compound	system	theory	remark	theoretical band gap of the thin slab before the reaction step (surface states included) [eV]	theoretical E_gap (thin slab, incl. surface states, TS) [eV]	theoretical post-reaction bandgap of the thin slab with surface states included and any volatile product desorbed [eV]
amorphous SiO2 surface with 4.1 OH groups per square nanometer	reaction (O)2Al(OiPr)* + H2O → (O)2Al(OH)* + iPrOH (co-reactant's ligand exchange; following O-H* + AlMe2(OiPr) → O-AlMe(OiPr)* + CH4 and then O-H* + O-AlMe(OiPr)* → (O)2Al(OiPr)* + CH4; the grafted Al is bonded to two O, one OH and one Si of the surface), cell area 1.45 nm²	r²SCAN+rVV10	one patch of a glass that a learned potential made	5.72	5.69	6.29